1. 4H-SiC [P6$_3$mc, #186], vacancy–gallium complex (Vac$_{C}$–Ga$_{Si}$), on a hexagonal Si lattice site and a quasi-cubic C lattice site, total spin moment 0 μB in the +1 charge state and 1 μB in the 0 charge state: r2SCAN + one-dimensional multiphonon theory with HSE06 coupling (remark: from an extrapolated curve; other routes probably dominate; such values missed their lab check badly, and real capture can be far faster) σ$_n$ (direct multiphonon, 300 K, q = +1) 5.4e-18 cm²
2. wurtzite GaN [P63mc], Si on Ga's site next to a vacancy of N, net spin 1 μB at charge +3 and 0 μB at charge +2, in a metastable form at charge +2: DD-r2SCAN + one-dimensional multiphonon theory with HSE06 coupling (remark: one charge is never the lowest (negative U); the pair isn't bound at some charges; from an extrapolated curve; other routes probably dominate; such values missed their lab check badly, and real capture can be far faster) σ$_n$ (direct multiphonon, 300 K, q = +3) 5.1e-23 cm²
3. InGaZnO$_4$ [P2/m, #10], vacancy–hafnium complex (Vac$_{O}$–Hf$_{In}$), ordered-cation model, In site coordinated by 6 O at 2.19 Å on average and O site by 3 In and 1 Zn at 2.12 Å on average, total magnetization 1 μB (q = +2) and 0 μB (q = +1), q = +2 in a metastable geometry: r2SCAN + one-dimensional multiphonon theory with HSE06 coupling (remark: one charge is never the lowest (negative U); the pair isn't bound at some charges; one vibration describes it poorly; near or past the s-wave limit, so it only shows fast capture; such values missed their lab check badly, and real capture can be far faster) σ$_n$ (direct multiphonon, 300 K, q = +2) 1.8e-12 cm²
4. β-Si$_3$N$_4$ [P6$_3$/m, #176], vacancy–germanium complex (Vac$_{N}$–Ge$_{Si}$), 3-fold Si-coordinated N site, mean distance 1.74 Å, total magnetic moment 0 μB for q = +1 and 1 μB for q = 0, metastable configuration for q = 0: r2SCAN + one-dimensional multiphonon theory with HSE06 coupling (remark: other routes probably dominate; depends on where the coupling is taken; such values missed their lab check badly, and real capture can be far faster) σ$_n$ (direct multiphonon, 300 K, q = +1) 1.4e-19 cm²
5. alpha-quartz SiO$_2$, nitrogen at an interstitial site (N$_{i}$), total spin moment of 0 μB in the +1 charge state and 1 μB in the 0 charge state: HISS + one-dimensional multiphonon theory with HSE06 coupling (remark: depends on where the coupling is taken; such values missed their lab check badly, and real capture can be far faster) direct NMP hole capture cross section, 300 K, charge state 0 2.3e-17 cm²
6. m-HfO$_2$, boron at an interstitial site (B$_{i}$), total spin moment of 0 μB in the +1 charge state and 1 μB in the 0 charge state: HSE06 + one-dimensional multiphonon theory (remark: one charge is never the lowest (negative U); from an extrapolated curve; near or past the s-wave limit, so it only shows fast capture; such values missed their lab check badly, and real capture can be far faster) σ$_n$ (direct multiphonon, 300 K, q = +1) 6.2e-13 cm², σ$_n$ (direct multiphonon, 150 K, q = +1) 1.3e-12 cm², σ$_n$ (direct multiphonon, 450 K, q = +1) 4e-13 cm², direct multiphonon electron capture coefficient at room temperature for the defect in charge state +1 5.8e-06 cm³/s, E$_σ$ for electron capture near 300 K, initial charge state q = +1 -0.03 eV
7. β-Ga2O3 [C2/m], vacancy of Ga, on the Ga site with 4 O neighbours at a mean 1.84 Å, net spin 2 μB at charge +1 and 1 μB at charge 0: HSE06 + one-dimensional multiphonon theory (remark: the same atoms are lower as another defect; one charge is never the lowest (negative U); the host also self-traps holes; from an extrapolated curve; such values missed their lab check badly, and real capture can be far faster) direct NMP hole capture cross section, 300 K, charge state 0 6.2e-16 cm², direct NMP hole capture cross section, 150 K, charge state 0 6.9e-16 cm², direct NMP hole capture cross section, 450 K, charge state 0 5.8e-16 cm², hole capture coefficient C$_p$ at room temperature by direct multiphonon capture, initial charge state 0 3.7e-09 cm³/s, E$_a$ of the hole-capture cross-section σ$_p$(T) around 300 K (initial charge state q = 0) 0.00 eV
8. corundum (Al$_2$O$_3$), antimony substitutional on aluminum (Sb$_{Al}$), total spin moment of 1 μB in the -1 charge state and 0 μB in the -2 charge state: r2SCAN + one-dimensional multiphonon theory with HSE06 coupling (remark: such values missed their lab check badly, and real capture can be far faster) σ$_n$ (direct multiphonon, 300 K, q = -1) 3.4e-19 cm²
9. Si, substitutional palladium dopant (Pd$_{Si}$), total spin moment of 0 μB in the +2 charge state and 1 μB in the +1 charge state: r2SCAN + one-dimensional multiphonon theory with HSE06 coupling (remark: one charge would lose its carrier to a band; from an extrapolated curve; such values missed their lab check badly, and real capture can be far faster) direct NMP hole capture cross section, 300 K, charge state +1 1.6e-17 cm²
10. AlN, vacancy–beryllium complex (Vac$_{Al}$–Be$_{Al}$), total spin moment of 1 μB in the +1 charge state and 0 μB in the 0 charge state, with a metastable structure in the 0 charge state: r2SCAN + one-dimensional multiphonon theory with HSE06 coupling (remark: the same atoms are lower as another defect; depends on where the coupling is taken; such values missed their lab check badly, and real capture can be far faster) direct NMP hole capture cross section, 300 K, charge state 0 8.3e-17 cm²
11. bixbyite In$_2$O$_3$, chromium substitutional on indium (Cr$_{In}$), 6-fold O-coordinated In site, mean distance 2.19 Å, total magnetic moment 2 μB for q = +1 and 3 μB for q = 0, metastable configuration for q = 0: DD-r2SCAN + one-dimensional multiphonon theory with HSE06 coupling (remark: the host also self-traps holes; such values missed their lab check badly, and real capture can be far faster) direct NMP hole capture cross section, 300 K, charge state 0 1.6e-16 cm²
12. monoclinic ZrO$_2$ [P2$_1$/c, #14], osmium substitutional on zirconium (Os$_{Zr}$), total spin moment of 1 μB in the -1 charge state and 0 μB in the -2 charge state: HISS + one-dimensional multiphonon theory with HSE06 coupling (remark: the carrier changes its orbital on the way; such values missed their lab check badly, and real capture can be far faster) σ$_n$ (direct multiphonon, 300 K, q = -1) 1.1e-16 cm²